an N dangling bond (backed by three Ga) with added F near the interface of SiO2 on the polar faces of GaN, 1.1 Å into the GaN from interface 2, the N face, (000-1), of GaN against SiO2; r2SCAN meta-GGA (remark: one site in one model; shallow levels aren't counted; a lower structure may be missing; the passivant doesn't stay bonded at the defect; the defect moves or rebonds away from this site; the carrier is trapped on other atoms nearby); energetically favoured charge state with E$_{F}$ at the top of the GaN valence band 1 e; lowest-energy charge state with the Fermi level at the GaN CBM -2 e
an N vacancy near the interface of Si3N4 on GaN(1-100), 3.4 Å into the GaN from interface 2, at a site bonded to 4 Ga; r2SCAN meta-GGA (remark: one site in one model; shallow levels aren't counted); energetically favoured charge state with E$_{F}$ at the top of the GaN valence band 1 e; lowest-energy charge state with the Fermi level at the GaN CBM 0.00 e
an N vacancy with added H and F near the interface of Al2O3 on GaN(0001), 1.5 Å into the GaN from interface 1, the Ga face, (0001), of GaN against Al2O3; TASK (remark: one site in one model; shallow levels aren't counted; its depth differs with its charge); energetically favoured charge state with E$_{F}$ at the top of the GaN valence band 3 e; lowest-energy charge state with the Fermi level at the GaN CBM -1 e